Computed values

Formula, Case, Method, Remark, Result
oxygen vacancy near the interface between a HfO2/SiO2 stack and Si0.75Ge0.25(001) strained to the silicon lattice, "2.8 Å inside the amorphous SiO2 layer, measured from interface 1 with the upper (001) face of Si0.75Ge0.25", r2SCAN, one site in one model; shallow levels aren't counted, thermodynamically stable charge state for all Fermi levels in the Si0.75Ge0.25 gap 0.00 e
Mo(PF3)6(ads) → Mo(PF3)5(ads) + PF3(ads) on Si-terminated MoSi2(112) (tetragonal phase) precovered with 2.4×10¹⁴ Cl atoms/cm², simulation cell of 1.65 nm² in the surface plane, harmonic transition-state theory on RPBE//rev-vdW-DF2, "may be too fast, as any rise to the separated fragments isn't counted", "log10 of the reactive sticking probability at 300 °C, assuming no blocking by the layer -22.9"
CaF2(111) facet, "ligand transfer F* + SiCl2(CH3)2 → Cl* + SiFCl(CH3)2, which hands Cl to a top Ca atom (originally bonded to 7 F), lateral cell area of 1.52 nm²", transition-state theory on RPBE//r2SCAN+rVV10, r2SCAN+rVV10 missed its lab check on barriers; a lower path may exist, "log10 of the rate per vacant site in s⁻¹ for barrier crossing from the gas phase, 1 Torr and 150 °C -15.5; log10 of the rate per vacant site in s⁻¹ for barrier crossing from the gas phase, 1 Torr and 250 °C -12.5; log10 of the rate per vacant site in s⁻¹ for barrier crossing from the gas phase, 1 Torr and 350 °C -10.5"
Pt atom migration along the coincidence-matched Cu(111)/TiN(111) heterointerface with Ti-terminated TiN, "4:3 heterointerface supercell, azimuthal angle 30°, misfit strain of -2.4% and -2.4% accommodated in TiN", r2SCAN, this method missed its lab check; an idealized interface, "energy of substitutional Pt relative to the lowest-energy Pt configuration there 0.00 eV; energy of substitutional Pt paired with an Cu-site vacancy, relative to the lowest-energy Pt state there 0.82 eV"